First-principles data

Formula	Space group	Case	Method	Remark	Highest zone-center phonon frequency [cm⁻¹]
TaSi<sub>5</sub>C<sub>6</sub>	#156	-	PET-OMAD-S (machine-learned potential)	without LO-TO splitting	861
ordered Al<sub>0.25</sub>Ga<sub>0.75</sub>N	#25	-	HSE	without LO-TO splitting	739
monoclinic digallium triselenide	-	+1.6% biaxial strain in the (001) plane, other dimensions held	GGA-PBEsol	without LO-TO splitting	274
AlIn<sub>5</sub>N<sub>6</sub>	#25	-	GGA-PBEsol	without LO-TO splitting	657
InGaSeTe	P3m1	-	vdW-DF3-opt1	without LO-TO splitting	249
CuMgKS<sub>2</sub>	#13	+3% shear strain between [001] and [010]	r²SCAN	without LO-TO splitting	415
lithium telluride	#194	-	GGA-PBEsol	without LO-TO splitting	482
Co<sub>2</sub>YLaGe<sub>2</sub>Si<sub>4</sub>	#38	-	r²SCAN	without LO-TO splitting	400
PbSn4O9	C2	-	GGA-PBEsol	without LO-TO splitting	784
AlGaMn	#131	-	r²SCAN	doubtful; without LO-TO splitting	375
HgAg<sub>2</sub>SiSSe<sub>3</sub>	#8	-	HSE	without LO-TO splitting	488
orthorhombic platinum monogermanide	-	+1.5% biaxial strain in the (100) plane	SevenNet-0 (machine-learned potential)	without LO-TO splitting	192